Crystal & System & Functional & Remark & Result \\
\hline
substrate-free ZrO$_{2}$ film 5 cation layers thick, cut parallel to the (111) plane of the monoclinic P21/c crystal & each face losing 1 O per 49 Å² and gaining 2 Cl for every O lost & r2SCAN+rVV10 & not checked against measurements & mean cation–O bond length for 3-coordinate O on the higher-vacuum-level side 2.12 Å; average net Bader charge of O with 3 cation neighbors at the face with the higher E$_{vac}$ -1.30 e; mean cation–O bond length for 4-coordinate O on the higher-vacuum-level side 2.20 Å; average net Bader charge of O with 4 cation neighbors at the face with the higher E$_{vac}$ -1.35 e \\
substrate-free HfO$_{2}$ film with a thickness of 8 cation layers, cut parallel to the (011) plane of the polar Pca21 crystal & 3 adsorbed H$_{2}$O per face in a 37 Å² cell, negative face given 1 H⁺ taken from the positive face, polar direction c & r2SCAN+rVV10 & not checked against measurements & average bond length of 3-fold coordinated O at the positive polar surface 2.10 Å; avg. Bader charge of O (CN = 3, +P surface) -1.31 e; average length of the bond from OH to its 1 coordinating metal ion at the positive polar termination 2.06 Å; mean Bader charge on OH bonded to 1 cation at the positive polar face -0.68 e; ⟨d(M–OH)⟩ for μ_2-OH on the P+ face 2.15 Å; average QTAIM charge of OH with 2 cation neighbors at the surface with positive polarization charge -0.69 e \\